Simulation summary

orthorhombic SrZn [Cmcm, #63], on the lattice of SrAl by DFT (PBEsol) → electrical resistivity at 300 K 31.4 μΩ cm
orthorhombic SrAgAsO$_{4}$ [Cmcm, #63] by WC → cell volume per atom 15.1 Å3/atom
Ba2Sr3Pd [Immm] by r2SCAN meta-GGA → heat of formation -0.23 eV per atom
Rb2CsNbS4 [I-42m] by SevenNet-0 (machine-learned potential) (remark: doubtful: it relaxed to a cell whose proportions differ from the given one's by over 8%; without LO-TO splitting) → highest phonon wavenumber at q = 0 (without LO–TO splitting) 429 cm⁻¹
trigonal HfPt$_{3}$S$_{8}$ [P$\bar{3}$m1, #164], +1.5% biaxial strain in the (0001) plane by optB88-vdW → cell volume per atom 20.2 Å3/atom
LaNiSn [P63/mmc] by DFT (PBEsol) → heat of formation -0.58 eV per atom
rhombohedral NiB$_{4}$ [R$\bar{3}$m, #166] by TM → cell volume per atom 7.1 Å3/atom
ScAu2AgGa2 [P-3m1] by MACE-MPA-0 (machine-learned potential) (remark: without LO-TO splitting) → highest phonon wavenumber at q = 0 (without LO–TO splitting) 187 cm⁻¹